Computed values

- gas-phase reaction GaH2(SiH3) → GaH + SiH4: ωB97M-V//PBE0-D3(BJ) (remark: not checked against measurements) molar enthalpy of reaction, Δ_rH_m, at 298 K 65.4 kJ/mol, reaction free energy at 298 K and 1 bar 37 kJ/mol, reaction free energy at 500 K and 1 bar 17 kJ/mol, reaction free energy at 700 K and 1 bar -2 kJ/mol
- gas-phase reaction CH3CH2OH + SiH(NH2)3 → H2 + Si(NH2)3(OCH2CH3), second reactant: a molecular model of a hydride on nitride; surface modeled: silicon nitride: r2SCAN-D4//ωB97X-D3(BJ) (remark: not checked against measurements) H(products) − H(reactants) at 298 K -116.7 kJ/mol
- gas-phase reaction MoO2Br2 + Si(OOH)(OSiH3)3 → MoO(OOSi(OSiH3)3)(OH)Br2, second reactant: a molecular model of a hydroperoxide; surface modeled: silica: ωB97M-V//ωB97X-D3(BJ) (remark: not checked against measurements; the new group bends back onto the metal, which a surface may not allow) H(products) − H(reactants) at 298 K -18.2 kJ/mol, Δ_rG(100 °C, 1 bar) 66.2 kJ/mol, Δ_rG(200 °C, 1 bar) 88.7 kJ/mol, Δ_rG(300 °C, 1 bar) 110.7 kJ/mol, Δ_rG(400 °C, 1 bar) 132.5 kJ/mol
- gas-phase reaction SiCl(CH3)3 → SiCl(CH2)(CH3)2 + H: CCSD(T)//PBE0-D3(BJ) (remark: not checked against measurements) 298 K enthalpy of reaction 424.4 kJ/mol
- gas-phase reaction MoOF4 + SiH(OSiH3)3 → MoO(Si(OSiH3)3)F3 + HF, second reactant: a molecular model of a hydride; surface modeled: silica: ωB97M-V//ωB97X-D3(BJ) (remark: not checked against measurements) H(products) − H(reactants) at 298 K 79.8 kJ/mol, Δ_rG(100 °C, 1 bar) 89.0 kJ/mol, Δ_rG(200 °C, 1 bar) 91.3 kJ/mol, Δ_rG(300 °C, 1 bar) 93.4 kJ/mol, Δ_rG(400 °C, 1 bar) 95.3 kJ/mol
- the gas-phase reaction Ta(OtBu)5 + H2O → Ta(OH)(OtBu)4 + tBuOH: ωB97M-V//PBE0-D3(BJ) (remark: not checked against measurements) molar enthalpy of reaction, Δ_rH_m, at 298 K 8.3 kJ/mol, reaction free energy at 298 K and 1 bar -6 kJ/mol, reaction free energy at 500 K and 1 bar -18 kJ/mol, reaction free energy at 700 K and 1 bar -31 kJ/mol
- gas-phase reaction Hf(CH3O)(MeCp)2(CH3) + HOSiH2OSiH2OH → Hf(OSiH2OSiH2OH)(CH3O)(MeCp)(CH3) + MeCpH, second reactant: a molecular model of a pair of neighbouring silanols; surface modeled: silica; MeCpH: 1-methylcyclopentadiene: ωB97M-V//ωB97X-D3(BJ) (remark: not checked against measurements; the new group bends back onto the metal, which a surface may not allow) H(products) − H(reactants) at 298 K -43.4 kJ/mol, Δ_rG(100 °C, 1 bar) -41.2 kJ/mol, Δ_rG(200 °C, 1 bar) -40.3 kJ/mol, Δ_rG(300 °C, 1 bar) -39.3 kJ/mol, Δ_rG(400 °C, 1 bar) -38.2 kJ/mol
- the gas-phase abstraction CuI + SiH3 → Cu + SiH3I: CCSD(T)//ωB97X-D3(BJ) (remark: the same calculation in ωB97M-V missed its lab check on transition metals' reaction enthalpies) H(products) − H(reactants) at 298 K -31.0 kJ/mol